ωB97M-V with measured sublimation enthalpies and rev-vdW-DF2's formation energy of the solid run on reaction 3 Ir(acac)3(g) + 5/2 Si2H6(g) → Ir3Si5(s) + 9/2 CH3CHCH2(g) + 9 CH2CO(g) + 9/2 C2H4(g) + 9/2 CO2(g) + 15/2 H2(g), acac: acetylacetonate (remark: this method missed its lab check) finished: reaction enthalpy at 298 K = 7.52 eV
r2SCAN+rVV10 run on one Zr atom on free-standing monolayer 1T-SnS2 with one S vacancy in the upper face, at the transition state for passing through (remark: the highest hop lies on one face, not in the crossing) finished: height above the mid-plane of the sheet = 2.11 Å, Bader charge of Zr = 1.61 e, atomic moment of zirconium by Hirshfeld analysis = 0.00 μB, spin moment of the whole cell (N↑ − N↓) = 0 μB, distance of closest approach between Zr and S atoms = 2.43 Å, distance of closest approach between Zr and Sn atoms = 2.79 Å
rev-vdW-DF2 on r2SCAN+rVV10 geometries run on Rh single atom + V_S(top) in free-standing 1T-SnS₂ monolayer (remark: the same calculation in r2SCAN+rVV10 missed its lab check) finished: binding energy at the global-minimum site with respect to the free atom, positive if bound = 6.29 eV, transition-state energy for penetration relative to the free atom = -3.93 eV, energy of the lowest-energy site referenced to the adatom on the pristine sheet = -1.16 eV, energy at the top of the pass-through path measured from the adatom state on the pristine monolayer = 1.20 eV
harmonic transition-state theory on optB88-vdW//rev-vdW-DF2 run on the reaction Rh(C2H4)2(Cp)* + O* → Rh(C2H4)2* + cyclo[CH(O)CHCHCHCH]* on Rh(211) (remark: the same calculation in rev-vdW-DF2 missed its lab check on barriers; the barrier may be far too high, as the path may not begin at the reactant's lowest pose; only an estimate, as no saddle converged) finished: log₁₀(k1/s⁻¹), forward step, per site with θ = 1 for each adsorbed reactant, T = 200 °C = 5.7, log₁₀(k1/s⁻¹), forward step, per site with θ = 1 for each adsorbed reactant, T = 300 °C = 7.1, log₁₀(k1/s⁻¹), forward step, per site with θ = 1 for each adsorbed reactant, T = 400 °C = 8.1
RPBE run on Cl at the (10-11)[1-210] symmetric tilt grain boundary in hcp Ru, one solute atom per 0.66 nm² (remark: only its sign in r2SCAN was checked against measurements) finished: Rice-Wang change in work of separation per solute atom, solute at its most stable site on either fracture surface (negative if embrittling) = -5.60 eV
CCSD(T)//ωB97X-D3(BJ) run on reaction CFCl(g) → CF(g) + Cl(g) (remark: not checked against measurements) finished: energy required to break the bond at T = 0 K = 3.37 eV
LAK ΔSCF on r2SCAN geometries run on amorphous InGaZnO₄ with a low mass density of 5.24 g cm⁻³, O atom (neighbours Ga at 1.84 Å (which has 4 O), Zn at 1.91 Å (4 O), Zn at 2.01 Å (3 O); 3.02 Å from the defect) at interstitial H (charge -1; as H on metal; nearest metals Zn at 1.7 Å, Zn at 1.8 Å, Ga at 3.3 Å, In at 3.5 Å and In at 3.6 Å) (remark: not checked against measurements; a learned potential made the glass; usually not the lowest form at this charge; includes a lasting rearrangement of the glass; without the cell's charged background, about 0.2 eV higher per unit of positive charge) finished: ΔBE(O 1s) relative to the O mean in the defect-free film = 0.24 eV
B2GP-PLYP-D3(BJ)//ωB97X-D3(BJ) run on the gas-phase dissociation RuCl4 → RuCl3 + Cl (remark: not checked against measurements; a ground state's spin is unsure) finished: energy required to break the bond at T = 0 K = 2.62 eV
HSE06 on r2SCAN geometries run on CdTe in F-43m, no. 216, APB on (110), with in-plane displacement from the ideal configuration, biaxial strain ε∥ = +2%, fault repeat distance 30 Å (remark: not checked against measurements) finished: computed bandgap narrowing = 0.588 eV, ΔEv relative to the perfect crystal = 0.507 eV, E_CBM − E_CBM(perfect crystal) = -0.081 eV, computed energy gap Eg of the pristine crystal (no fault) = 1.306 eV
r2SCAN+rVV10 run on single Ti adatom on a 1-ML pseudomorphic Ti film on Ta(110) (remark: not checked against measurements; functionals disagree on its spin; the added element's arrangement is assumed) finished: adatom migration barrier for hopping in the most favourable direction = 0.154 eV
RPBE on rev-vdW-DF2 geometries run on Bi single atom + V_S(top) in free-standing 1H-TaS₂ monolayer (remark: not checked against measurements) finished: Ea for penetration of the sheet from above, from the landing site = 4.96 eV, ΔE‡ for upward passage through the sheet, relative to the landing site on the lower face = 3.81 eV
HSE06-D3(BJ)//r2SCAN+rVV10 with a CCSD(T) cluster correction run on Si(100)-(2×1) surface with every surface dimer terminated by one F per atom, etch step (*Si)2SiF2 + F(g) → (*Si)SiF3 + *Si• (F• breaking the Si-Si back bond; once the site has reacted with 1 F2), 1.18 nm² supercell (remark: not checked against measurements; its electronic state is in doubt) finished: reaction energy with the separated reactants as the zero of energy = -3.99 eV